Crystal, Case, Theory, Remark, Excess stress per face along the cell's 5.22 Å edge (positive if tensile) [N/m], Excess stress per face perpendicular to the cell's 5.22 Å edge (positive if tensile) [N/m], Magnitude of the shear excess stress per face along the cell's 5.22 Å edge [N/m]
polar o-phase (Pca21) HfO2 (011) film with 8 layers of metal ions and vacuum on both sides, "[001] polar axis, added O coverage of 1 per 37 Å² on each face, bound as peroxide", r2SCAN+rVV10, not checked against measurements; includes the effect of the field from its faces' net charge; it may have no barrier to the lower form; only metastable, 0.35, 1.83, 0.38